{"compound": "wurtzite ZnO", "system": "(V_Zn–N_O) defect complex, charge 0, spin 1/2, about C1 symmetry, nucleus: O with 4 Zn at 1.96 to 2.02 Å, 3.0 Å from the atom with the most spin", "method": "hybrid DFT (HSE06)", "remark": "this charge is never the stable one", "¹⁷O isotropic hyperfine coupling constant [MHz]": -13.3, "A_dip(¹⁷O) (A∥ = A_iso + 2A_dip) [MHz]": -3.11, "¹⁷O nuclear quadrupole coupling e²Qq/h [MHz]": -0.41, "η_Q": 0.73, "Voronoi spin population of the atom [electrons]": 0.018, "s-orbital spin population in the atom's PAW sphere [electrons]": 0.002}
{"compound": "α-quartz SiO2", "space_group": "P3221", "system": "Zr on Si's site next to a vacancy of O, charge +1, spin 1/2, about C1 symmetry, nucleus: O with 2 Si at 1.60 to 1.61 Å, 3.83 Å from the atom with the most spin", "method": "r2SCAN on HSE06 geometries", "remark": "this charge is never the stable one; in a test radical the isotropic part was over 25% off the all-electron value", "¹⁷O isotropic hyperfine coupling constant [MHz]": -3.47, "A_dip(¹⁷O) (A∥ = A_iso + 2A_dip) [MHz]": -0.77}
{"compound": "hafnon (HfSiO4)", "system": "B_Si, charge +1, spin 1, about C2v symmetry, nucleus: O with 1 B at 1.41 Å and 2 Hf at 2.17 to 2.28 Å, 2.46 Å from the atom with the most spin, mean of 2 alike", "method": "DD-PBE0 on HSE06 geometries", "remark": "a lower, rearranged state exists", "¹⁷O isotropic hyperfine coupling constant [MHz]": -4.80, "A_dip(¹⁷O) (A∥ = A_iso + 2A_dip) [MHz]": 4.25, "¹⁷O nuclear quadrupole coupling e²Qq/h [MHz]": -4.25, "Voronoi spin population of the atom [electrons]": 0.094}
{"compound": "indium gallium zinc oxide InGaZnO4", "space_group": "#10", "system": "Os_Ga, Ga and Zn ordered in rows, charge +3, spin 1, about Cs symmetry, nucleus: O with 1 Ga at 1.93 Å, 1 Os at 2.06 Å and 2 Zn at 2.10 Å, 2.06 Å from the atom with the most spin", "method": "r2SCAN on HSE06 geometries", "remark": "in a test radical the isotropic part was over 25% off the all-electron value", "¹⁷O isotropic hyperfine coupling constant [MHz]": 0.02, "A_dip(¹⁷O) (A∥ = A_iso + 2A_dip) [MHz]": 1.38}
{"compound": "alpha-Al2O3", "system": "(V_O–Ge_Al) defect complex, charge 0, spin 1/2, about C1 symmetry, nucleus: O with 3 Al at 1.82 to 1.93 Å and 1 Ge at 2.05 Å, 2.05 Å from the atom with the most spin", "method": "DD-PBE0 on HSE06 geometries", "¹⁷O isotropic hyperfine coupling constant [MHz]": -95.1, "A_dip(¹⁷O) (A∥ = A_iso + 2A_dip) [MHz]": -12.4, "¹⁷O nuclear quadrupole coupling e²Qq/h [MHz]": 2.03, "Voronoi spin population of the atom [electrons]": 0.076}
{"compound": "monoclinic HfO2", "space_group": "P21/c", "system": "Au on Hf's site, charge -2, spin 1/2, about C1 symmetry, nucleus: O with 3 Hf at 2.13 to 2.18 Å and 1 Au at 2.23 Å, 2.23 Å from the atom with the most spin", "method": "hybrid DFT (HSE06)", "¹⁷O isotropic hyperfine coupling constant [MHz]": -70.9, "A_dip(¹⁷O) (A∥ = A_iso + 2A_dip) [MHz]": -20.6, "¹⁷O nuclear quadrupole coupling e²Qq/h [MHz]": -2.37, "η_Q": 0.40, "Voronoi spin population of the atom [electrons]": 0.122, "s-orbital spin population in the atom's PAW sphere [electrons]": 0.009}
{"compound": "hexagonal La2O3", "system": "(H_i–V_O) defect complex, charge -2, spin 3/2, on the O site with 4 La at a mean 2.39 Å, about C3v symmetry, nucleus: O with 6 La at 2.68 to 2.83 Å, 6.52 Å from the atom with the most spin, mean of 3 alike", "method": "DD-PBE0 on HSE06 geometries", "remark": "the ground state is unsure", "¹⁷O isotropic hyperfine coupling constant [MHz]": -2.01, "A_dip(¹⁷O) (A∥ = A_iso + 2A_dip) [MHz]": -0.32, "¹⁷O nuclear quadrupole coupling e²Qq/h [MHz]": 0.61, "Voronoi spin population of the atom [electrons]": 0.010}
{"compound": "beta-Si3N4", "space_group": "P63/m", "system": "O on N's site next to a vacancy of N, charge +1, spin 1/2, on the N site with 3 Si at a mean 1.73 Å and the N site with 3 Si at a mean 1.74 Å, about Cs symmetry, nucleus: O with 2 Si at 1.68 Å, part of the defect, 2.38 Å from the atom with the most spin", "method": "PBEsol on HSE06 geometries", "remark": "this charge is never the stable one", "¹⁷O isotropic hyperfine coupling constant [MHz]": -35.3, "A_dip(¹⁷O) (A∥ = A_iso + 2A_dip) [MHz]": -3.82, "¹⁷O nuclear quadrupole coupling e²Qq/h [MHz]": 4.91, "Voronoi spin population of the atom [electrons]": 0.037}
{"compound": "bixbyite In2O3", "space_group": "Ia-3", "system": "Mn on In's site, charge +1, spin 3/2, on the In site with 6 O at a mean 2.18 Å, about S6 symmetry, nucleus: O with 4 In at 2.11 to 2.23 Å, 4.02 Å from the atom with the most spin, mean of 6 alike", "method": "PBEsol on HSE06 geometries", "¹⁷O isotropic hyperfine coupling constant [MHz]": -0.52, "A_dip(¹⁷O) (A∥ = A_iso + 2A_dip) [MHz]": -0.25, "¹⁷O nuclear quadrupole coupling e²Qq/h [MHz]": 1.58, "Voronoi spin population of the atom [electrons]": 0.001}
{"compound": "ordered Hf0.5Zr0.5O2", "space_group": "#7", "system": "(V_O–V_O) defect complex, polar orthorhombic phase, Hf and Zr in alternate (001) planes, charge +1, spin 1/2, on the O site with 1 Hf and 2 Zr at a mean 2.11 Å and the O site with 2 Hf and 2 Zr at a mean 2.19 Å, about C1 symmetry, nucleus: O with 2 Hf at 2.06 to 2.11 Å and 1 Zr at 2.11 Å, 3.29 Å from the atom with the most spin", "method": "PBEsol on HSE06 geometries", "¹⁷O isotropic hyperfine coupling constant [MHz]": -4.52, "A_dip(¹⁷O) (A∥ = A_iso + 2A_dip) [MHz]": -3.45, "¹⁷O nuclear quadrupole coupling e²Qq/h [MHz]": 0.93, "Voronoi spin population of the atom [electrons]": 0.039}
{"compound": "β-Ga2O3", "space_group": "C2/m", "system": "interstitial O next to interstitial O, charge +1, spin 1/2, about C1 symmetry, nucleus: O with 3 Ga at 1.84 to 1.94 Å, 2.69 Å from the atom with the most spin", "method": "PBEsol on HSE06 geometries", "remark": "this charge is never the stable one", "¹⁷O isotropic hyperfine coupling constant [MHz]": -0.64, "A_dip(¹⁷O) (A∥ = A_iso + 2A_dip) [MHz]": -3.28, "¹⁷O nuclear quadrupole coupling e²Qq/h [MHz]": 6.14, "Voronoi spin population of the atom [electrons]": 0.018}
{"compound": "sinoite (Si2N2O)", "system": "(V_O–V_O) defect complex, charge +1, spin 1/2, about Cs symmetry, nucleus: O with 2 Si at 1.63 to 1.64 Å, 3.68 Å from the atom with the most spin, mean of 2 alike", "method": "hybrid DFT (HSE06)", "remark": "this charge is never the stable one", "¹⁷O isotropic hyperfine coupling constant [MHz]": -3.13, "A_dip(¹⁷O) (A∥ = A_iso + 2A_dip) [MHz]": -0.43, "¹⁷O nuclear quadrupole coupling e²Qq/h [MHz]": -5.74, "η_Q": 0.06, "Voronoi spin population of the atom [electrons]": 0.003, "atomic p spin population ρ_p (PAW sphere) [electrons]": 0.002}
{"compound": "wurtzite AlN", "space_group": "P63mc", "system": "O on N's site next to a vacancy of N, charge +1, spin 1/2, about Cs symmetry, nucleus: O with 4 Al at 1.90 to 1.99 Å, part of the defect, 1.99 Å from the atom with the most spin", "method": "PBEsol on HSE06 geometries", "¹⁷O isotropic hyperfine coupling constant [MHz]": -112, "A_dip(¹⁷O) (A∥ = A_iso + 2A_dip) [MHz]": -7.34, "¹⁷O nuclear quadrupole coupling e²Qq/h [MHz]": 0.71, "Voronoi spin population of the atom [electrons]": 0.071}
{"compound": "rutile TiO2", "space_group": "P42/mnm", "system": "vacancy of O next to a vacancy of Ti, charge -1, spin 1/2, about C1 symmetry, nucleus: O with 2 Ti at 1.98 to 2.01 Å, with the most spin", "method": "r2SCAN on HSE06 geometries", "remark": "this charge is never the stable one; in a test radical the isotropic part was over 25% off the all-electron value", "¹⁷O isotropic hyperfine coupling constant [MHz]": -92.3, "A_dip(¹⁷O) (A∥ = A_iso + 2A_dip) [MHz]": -120}
{"compound": "monoclinic ZrO2", "space_group": "#14", "system": "V_O, charge +1, spin 1/2, on the O site with 3 Zr at a mean 2.09 Å, about C1 symmetry, nucleus: O with 3 Zr at 2.04 to 2.19 Å, 3.78 Å from the atom with the most spin", "method": "r2SCAN on HSE06 geometries", "remark": "in a test radical the isotropic part was over 25% off the all-electron value", "¹⁷O isotropic hyperfine coupling constant [MHz]": -6.62, "A_dip(¹⁷O) (A∥ = A_iso + 2A_dip) [MHz]": -1.64}
{"compound": "diamond-cubic Ge", "space_group": "#227", "system": "(O_i–V_Ge) defect complex, at the measured lattice, charge -1, spin 1/2, about Cs symmetry, nucleus: O with 2 Ge at 1.84 Å, part of the defect, 2.89 Å from the atom with the most spin", "method": "hybrid DFT (HSE06)", "remark": "probably depends on the cell's size; sensitive to the k-mesh; rough, as it's sensitive to the k-mesh", "¹⁷O isotropic hyperfine coupling constant [MHz]": -4.44, "A_dip(¹⁷O) (A∥ = A_iso + 2A_dip) [MHz]": -3.25}